Computed values

Within HSEsol, Zr3AlSe (space group #63) (at the lattice parameters of Zr3AlS) is found to have a theoretical band gap of 0.00 eV. Within DFT (LDA), Al4S2Se3Te (space group Pm) (remark: doubtful: the gap is so narrow that the bands may be crossed or inverted) is found to have a theoretical band gap of 0.07 eV. C32H30O8S2 (space group #2) (at 0.5 gigapascals) was studied in HISS, where its theoretical band gap equals 1.28 eV. ScIrSi3 (space group #107) was studied in DFT (LDA), where its theoretical band gap equals 0.00 eV. Cu2HgPbS3Se (space group #1) (ordering with P1 symmetry, 67% of pairs unlike) was studied in DFT-r2SCAN, where its theoretical band gap equals 0.00 eV. LuRu2GaC (space group Cmcm) was studied in DFT-PBEsol, where its theoretical band gap equals 0.00 eV. Within DFT (LDA), Zr5WZn2 (space group #139) is found to have a theoretical band gap of 0.00 eV. Within DFT (LDA), silicon monosulfide (SiS) (space group #36) ([100] axis strained uniaxially by +0.75%) (remark: doubtful: the cells may differ in a second way, such as a distortion that only some of them made, so their differences needn't come from the stated change) is found to have a theoretical band gap of 0.34 eV. CrMn2Co (space group #225) was studied in rSCAN, where its theoretical band gap equals 0.00 eV. SrCu2O3 (space group #65) ([001] axis strained uniaxially by -1.5%) was studied in DFT-PBEsol, where its theoretical band gap equals 0.00 eV. Within DFT-r2SCAN, Mg2AlSbN4 (space group #31) ([001] axis strained uniaxially by +1.5%) is found to have a theoretical band gap of 2.18 eV. Within vdW-DF-cx, W2TiMoSe8 (space group #156) is found to have a theoretical band gap of 0.00 eV.